Computed values

Ge on Si's site in α-quartz SiO2 (P3221) (charge 0, atom: O with 1 Si at 1.62 Å and 1 Ge at 1.73 Å, 1.7 Å from the defect) was studied in DFT (r2SCAN), where its ground-state Bader charge of O equals -1.46 e and its shift in the QTAIM atomic charge of O from its value in the defect-free crystal equals 0.17 e.